Calculated properties

HSE06 predicts that Lu on the Pd site in palladium selenide (PdSe2) in Pbca, no. 61 (1 out of 8) has a theoretical gap between filled and empty levels of 0.000 eV.
HISS gives a neutral F vacancy defect (4-fold site) in rubidium potassium manganese fluoride (Rb2KMnF6) in I4/m, no. 87 (periodic cell with 30 atoms) a theoretical gap between filled and empty levels of 3.231 eV, a net spin moment of the cell of 13 μB and a largest spin moment on one atom of 4.332 μB.
PBEsol0 predicts that Zn on the Li site (6-fold site) in sodium lithium cobalt fluoride (NaLi2CoF6) in R3, no. 146 (1 out of 8) has a theoretical gap between filled and empty levels of 0.549 eV, a net spin moment of the cell of 15 μB and a largest spin moment on one atom of 3.289 μB.
LDA gives a neutral Zn vacancy defect in Tl2ZnSiTe4 in I-42m, no. 121 (periodic cell with 32 atoms) a theoretical gap between filled and empty levels of 0.000 eV.
HSE06 predicts that Cr on the Hg site in wurtzite-stannite Cu2HgSiS4 (1 out of 4) has a theoretical gap between filled and empty levels of 1.537 eV, a net spin moment of the cell of 4 μB and a largest spin moment on one atom of 3.561 μB.
r2SCAN+rVV10 predicts that a neutral Ge vacancy (next to 2 Ge and 2 Si) in Ge2Si3 in Imma (50-atom cell) has a theoretical gap between filled and empty levels of 0.000 eV.
r²SCAN predicts that Zn on the Ti site in c-TiS2 (1 out of 16) has a theoretical gap between filled and empty levels of 0.000 eV.
HISS gives a neutral Sc vacancy defect (site 2 of 2) in yttrium scandium indium nitride (YSc4InN6) in P-3m1, no. 164 (periodic cell with 36 atoms) a theoretical gap between filled and empty levels of 0.000 eV, a net spin moment of the cell of 3 μB and a largest spin moment on one atom of 0.552 μB.